First-principles data

formula  symmetry  functional  calculated direct band gap [eV]
Li2Rb3I5  Immm  r2SCAN  4.215